According to r²SCAN+U+rVV10, Br2 F2 Fe1 in No. 65 has a ⟨q$_{Bader}$⟩(Fe) of 1.91 e, a ⟨q$_{Bader}$⟩(Br) of -0.22 e and a ⟨q$_{Bader}$⟩(F) of -0.73 e. At the r2SCAN level, As3 N1 S3 Sc8 in No. 166 shows an ε$_1$ at 633 nm of 4.4 and an imaginary permittivity ε″ at 633 nm of 6.6. At the r2SCAN level, MoNiB (molybdenum nickel boride) in No. 11 shows a N(E$_F$) of 0.61 per eV per atom. At the r2SCAN level, the Mössbauer hyperfine parameters of 121Sb in Zr$_6$AgSb$_2$ (zirconium silver antimonide) in No. 189 shows a δ$_{IS}$ (Sb, rel. to InSb) of 2.15 mm/s, a quadrupole coupling eQV_zz at the Sb site of -1.64 mm/s, an electric field gradient V$_{zz}$ at Sb of 3.75 ×10²¹ V/m² and an antimony electric field gradient (EFG) asymmetry parameter of 0.00.